{"formula": "CoNiSi2", "sg": "Pmc21", "case": "+1% biaxial strain in the (001) plane", "xc": "GFN1-xTB (tight binding)", "volume per atom [Å^3/atom]": 13.1}
{"formula": "MgYRh2Ge2 (magnesium yttrium rhodium germanide)", "sg": "P-3m1", "xc": "r2SCAN+SOC", "average DOS within approximately ±0.2 eV of the Fermi level [states/eV per atom]": 0.410}
{"formula": "InAlPAs", "sg": "I41md", "xc": "r²SCAN", "average DOS within approximately ±0.2 eV of the Fermi level [states/eV per atom]": 0.333}
{"formula": "Au7Cu2In2 intermetallic", "sg": "Immm", "case": "ε_biax = +1.5% in the (001) plane", "xc": "r²SCAN", "largest In–ligand distance in the first coordination shell [angstrom]": 3.167, "strain perpendicular to the (001) plane [%]": -1.912}